the L12 Al3Sc(111) / 2 atomic planes of rock-salt TiN(001) / L12 Al3Sc(111) junction (listed from the bottom up, matched at 3:10:3 surface cells, strained by up to 2.3%, close-packed rows parallel, the two leads aligned) was studied in r²SCAN (remark: an idealized interface), where its net areal charge density σ_Bader of the lower Al3Sc equals 0.9 e/nm², its electrons lost per unit area by the TiN (Bader analysis, negative if gained) equals -1.9 e/nm² and its net Bader charge per unit area of the upper Al3Sc equals 0.9 e/nm².